Calculated properties

LuInGa2O6 [P-3m1]; PBEsol (remark: without LO-TO splitting); highest optical phonon frequency at Γ: 681 cm⁻¹
vanadium sulfide VS2 [No. 164]; PBE+D3(BJ); incompressibility: 55 GPa
Ba2ScNbO6 [Pmm2]; r²SCAN; mean atomic volume: 14.2 A^3/atom
CdMnSSe [No. 8]; PET-OMat-S (machine-learned potential) (remark: doubtful); incompressibility: 50 GPa
zirconium molybdenum telluride ZrMoTe4 [No. 187], +1.5% biaxial strain in the (0001) plane; rev-vdW-DF2; εzz (z normal to the (0001) plane): -0.956 %
intermetallic AuAgAl [No. 160]; PBE; mean atomic volume: 17.3 A^3/atom
Cu3TaTe3Se [No. 160], +1.2% biaxial strain in the (10-10) plane; PET-OMat-S+D3(BJ) (machine-learned potential); E(ε) − E(0): 1.589 meV per atom; half-trace of the in-plane stress tensor (compression negative): 0.840 GPa
wurtzite GaN; PBE+D3; average high-frequency dielectric constant: 5.762; long-wavelength refractive index n∞ averaged over polarisation directions: 2.400; vs expt.: electronic permittivity 5.3, refractive index 2.3 (wurtzite, at 1550 nm)
GeBi2Te4, two-dimensional structure, +3% biaxial strain in its plane; PBEsol (remark: doubtful); electron affinity: 5.42 eV
lithium gallium aluminum oxide Li2GaAlO4 [No. 12], -1.5% biaxial strain in the (010) plane; PBEsol; E(ε) − E(0): 4.251 meV per atom; half-trace of the in-plane stress tensor (compression negative): -5.000 GPa
indium gallium aluminum antimonide In2GaAl3Sb6 [No. 156]; r²SCAN; reciprocal of the direction-averaged inverse hole effective mass: 0.134 m0; Hill shear modulus: 28.37 GPa; aggregate Young's modulus Y (VRH): 71.71 GPa; elastic modulus C11: 91.73 GPa; elastic modulus C12: 33.82 GPa
ordered Mg0.5Zn0.5O [No. 6], -1% biaxial strain in the (001) plane; PET-OMat-S (machine-learned potential); E(ε) − E(0): 2.136 meV per atom; half-trace of the in-plane stress tensor (compression negative): -3.485 GPa
cadmium zinc tin oxide CdZnSnO4 [No. 51], +1.6% biaxial strain in the (001) plane, other dimensions held; PBE; average nearest-neighbor distance: 2.081 Å; minimum distance from Sn to its nearest neighbors: 2.015 Å; longest Sn–X distance (X = first-shell neighbor): 2.198 Å
SnCdTe2, sheet; HSE06@PBE (remark: doubtful); ionization energy: 5.37 eV
GaBNSb [No. 156]; r²SCAN; theoretical band gap: 0.00 eV
GaAlN2 [P3m1], +1.6% biaxial strain in the (0001) plane, other dimensions held; HSE06@PBE; theoretical direct band gap: 3.735 eV
calcium scandium niobium oxide Ca2ScNbO6 [No. 123]; PBE; mean atomic volume: 13.2 A^3/atom
goethite (HFeO2) [No. 62], +1% biaxial strain in the (010) plane; WC; highest spin magnetic moment among all atomic sites: 3.627 μB; vs expt.: unstrained HFeO2 (α (goethite), Pnma): ordered moment 4 μB (for Fe)
calcium bismuth tantalum oxide Ca2BiTaO6 [No. 25]; r2SCAN+rVV10; E_form: -2.60 eV/atom
intermetallic CuAl7 [No. 12], at 3 GPa; EAM (force field); mean atomic volume: 14.5 A^3/atom
copper aluminum vanadium oxide Cu3Al3VO8 [No. 166]; PBE+U; total magnetic moment per atom: 0.07 μB/atom
CaBi2SnO6 [R-3]; PBE+D3(BJ); mean atomic volume: 15.3 A^3/atom
ThMn2 [P63/mmc], spins ferromagnetic; AM05; DOS within ~0.4 eV of EF: 1.323 states/eV per atom; spin polarisation near the Fermi level: -4.82 %; highest spin magnetic moment among all atomic sites: 1.723 μB
intermetallic CoNi2Cu3Sn2 [No. 6], +1.5% uniaxial strain along [100]; MACE-MPA-0 (machine-learned potential); E(ε) − E(0): 1.266 meV per atom; uniaxial stress σ (positive in tension): 1.978 GPa